We ran PET-MAD, on a structure that it relaxed and DFT didn't on the (1 1 0) surface of PdTl (Pm-3m) and found that its ΔE_ads of H* (MLFF energy, MLFF-optimised geometry) is -0.12 eV.

When the (110) surface of PdIn (Pm-3m) is calculated with PET-MAD, on a structure that it relaxed and DFT didn't, the ΔE_ads of H* (MLFF energy, MLFF-optimised geometry) is 0.01 eV, the MLIP adsorption energy of CO (MLIP-relaxed structure) is -0.65 eV and the ΔE_ads(H) − ΔE_ads(CO) (MLIP energies, MLIP-relaxed geometry) is 0.66 eV.

We ran PET-MAD, on a structure that it relaxed and DFT didn't on the (0 0 1) surface of Re2Os2Pt (Cmcm) and found that its ΔE_ads of H* (MLFF energy, MLFF-optimised geometry) is -0.62 eV, its ΔE_ads of N* (MLFF energy, MLFF-optimised geometry) is -1.13 eV and its ΔE_ads(H*) − ΔE_ads(N*) (MLFF energies, MLFF-optimised structures) is 0.51 eV.

We ran learned potential, on a structure that it relaxed and DFT didn't on the (10-10) surface of Mg2In (P-62m) and found that its ΔE_ads of H* (MLFF energy, MLFF-optimised geometry) is -0.25 eV, its MLIP adsorption energy of CH3 (MLIP-relaxed structure) is 0.61 eV and its ΔE_ads(H) − ΔE_ads(CH3) (MLIP energies, MLIP-relaxed geometry) is -0.87 eV.